* NbKS2 (P63/mmc, #194): r2SCAN+rVV10 B0 81 GPa